Within transition-state theory on ωB97M-V//PBE0-D3(BJ), the gas-phase reaction Ru(acac)3 + NH3 → Ru(NH2)(acac)2 + Hacac (acac: acetylacetonato) (remark: not checked against measurements; the saddle lies below the separated products; a lower saddle may have been missed; the barrier from the reactants' complex may be much higher) is found to have a log10 of the pseudo-first-order rate coefficient (s⁻¹) at 200 °C under 100 Pa of the co-reactant of -9.2, a log10 of the pseudo-first-order rate coefficient (s⁻¹) at 300 °C under 100 Pa of the co-reactant of -7.2 and a log10 of the pseudo-first-order rate coefficient (s⁻¹) at 400 °C under 100 Pa of the co-reactant of -5.7.

Within rev-vdW-DF2, SiH2Cl* → SiHCl* + H* on Co/Si-terminated CoSi(100) (remark: this method missed its lab check; the top lies below the separated reactants or products) is found to have a barrier height from the adsorbed reactant to the transition state of 0.18 eV.

Within transition-state theory on r2SCAN+rVV10, one Kr atom in hydrogenated amorphous carbon (a-C:H, 36 at.% H, C96H54 cell) (single-cell bottleneck, center-to-nearest-atom distance 1.64 Å in the pristine glass, closest approach 2.14 Å between Kr and H) (remark: not checked against measurements; the glass is a bond-switching model; uncertain by an order of magnitude or more; a real film may be far more permeable) is found to have a common logarithm of that cell's permeation coefficient in mol/(m s Pa) for a dilute gas at 25 °C of -54.8, a common logarithm of that cell's permeation coefficient in mol/(m s Pa) for a dilute gas at 200 °C of -39.9 and a common logarithm of that cell's permeation coefficient in mol/(m s Pa) for a dilute gas at 400 °C of -32.3.

Molybdenum diffusion via vacancies in tantalum (Ta) [Im-3m, No. 229] (substitutional on the Ta site, paired with V_Ta) was studied in RPBE on r2SCAN geometries (remark: the same calculation in r2SCAN missed its lab check on differences between solutes), where its Q with thermal equilibrium vacancies equals 4.06 eV and its activation energy for diffusion with a frozen-in vacancy concentration equals 1.11 eV.

Within r2SCAN+rVV10, a free-standing (0001) film of 6 cation layers cut from wurtzite (P63mc) AlN (2×2 cell, with 4 × (F⁻ added on the positive face and H⁺ added on the negative face) per 33 Å² cell) (remark: not checked against measurements; unsure, as the film's gap is nearly or fully closed in r2SCAN+rVV10; includes the effect of the field from its faces' net charge) is found to have a surface excess energy per unit area relative to the parent crystal and gaseous HF at 0 K, averaged over both sides of 0.168 J/m², an energy above the bulk hexagonal wurtzite phase (P63mc) plus free HF at 0 K of 29.2 meV per cation and a reaction energy ΔE per +/− charge pair deposited on the surfaces of the adsorbate-free slab, with HF as reactant (negative if downhill) of -3.988 eV.

Within optB88-vdW//r2SCAN+rVV10, butanoic acid adsorbed on methylated amorphous SiO2 with 2.8 × 10¹⁴ Si-CH3/cm² and 1.4 × 10¹⁴ OH/cm² (SiOCH model) (supercell area of 1.45 nm²) (remark: not checked against measurements; one patch of a glass that a learned potential made; the slab may have a lower form) is found to have a molecular adsorption energy (negative if bound) of -1.12 eV.

The etch step *NbBr3 + *Br → NbBr4(g) (the Nb is an adatom, and takes Br from the terrace) on Nb(110) with 3.3 Br per nm² on its terrace (1.23 nm² cell) was studied in rev-vdW-DF2//r2SCAN+rVV10 (remark: not checked against measurements; other bonds change too; the open-shell product is less sure), where its net reaction energy after product desorption equals 5.75 eV, its energy change on desorption of the gaseous product equals 5.43 eV and its desorption energy of the gaseous product relative to its most stable adsorbed state found equals 5.66 eV.

Sn_Ti in a-TiSi (site average) was studied in PBEsol on r2SCAN geometries (remark: not checked against measurements; a learned potential made the glass; some hops differ from the host atom's; sites were chosen for an easy hop of the host's atom), where its binding energy with an adjacent titanium vacancy, positive when binding is favorable equals 0.08 eV.